| crystal | functional | d_min(Al–Zr), adsorbate Al to surface Zr [angstrom] | minimum Al-Al bond length between adsorbate and surface [angstrom] | d_min(Cl–Al), adsorbate Cl to surface Al [angstrom] | r(Al–C) within the adsorbate [angstrom] | r(C–H) within the adsorbate [angstrom] | r(Al–Cl) within the adsorbate [angstrom] |
|---|---|---|---|---|---|---|---|
| Al(CH3)Cl adsorbed on Al-terminated D023-ZrAl3(110) | rev-vdW-DF2 | 2.80 | 2.88 | 2.37 | 1.97 | 1.10 | 2.40 |